Compound  Case  Functional  Remark  Result
N on O's site with added H near the interface of amorphous SiO2 on amorphous InGaZnO4 (model 2)  3.5 Å into the amorphous InGaZnO4 from interface 2  TASK  one site in one model; one charge is only metastable; the glass itself may hold the carrier; the passivant doesn't stay bonded at the defect; includes a wider rearrangement of the stack; an unsure charge correction; its depth differs with its charge; the same calculation in HSE06 missed its lab check  (+6/+4) charge transition level above the VBM of amorphous InGaZnO$_{4}$ -0.01 eV; (+5/+4) charge transition level above the VBM of amorphous InGaZnO$_{4}$ -0.43 eV
N_O point defect close to the interface of amorphous Al$_{2}$O$_{3}$ on amorphous InGaZnO$_{4}$  0.4 Å into the amorphous Al2O3 from interface 2, at a site bonded to 2 Al + 2 In  HSE  one site in one model; a metastable level; includes a wider rearrangement of the stack; not converged with the cell's size; this method missed its lab check  (+3/+2) charge transition level above the VBM of amorphous InGaZnO$_{4}$ 1.55 eV; E$_{C}$ − E$_{t}$ (+3/+2, a-InGaZnO$_{4}$) 1.08 eV; (+3/+2) charge transition level above the VBM of amorphous Al$_{2}$O$_{3}$ 1.40 eV; E$_{C}$ − E$_{t}$ (+3/+2, a-Al$_{2}$O$_{3}$) 4.04 eV